Q: What does DFT-HSE06 give for nitrogen at a substitutional site adjacent to platinum at a substitutional site in diamond cubic silicon (#227) (charge 0, spin 1/2, about C1 symmetry, nucleus: Si with 1 Pt at 2.34 Å and 3 Si at 2.35 to 2.40 Å, 2.34 Å from the atom with the most spin) (remark: this charge is never the stable one; the isotropic part lacks core polarization)?
A: The smallest-magnitude principal value of the ²⁹Si hyperfine tensor is -33.3 MHz, the median-magnitude eigenvalue of A(²⁹Si) is -35.3 MHz and the ²⁹Si HF tensor principal value Aii (largest in magnitude) is -55.0 MHz.